Computed values

PET-OMat-S (machine-learned potential) gives La4Zn4As3P (Imm2, #44) a shear modulus (Hill average) of 41.28 GPa, a Young's modulus (Hill average) of 103.4 GPa, a highest zone-centre vibration of the computed cell of 289.9 cm⁻¹, an energy of mixing from LaZnAs and LaZnP in the P63/mmc structure of 4.640 meV/atom, a Poisson's ratio (Hill average) of 0.253 and a longitudinal speed of sound in a polycrystal of 4.343 km/s.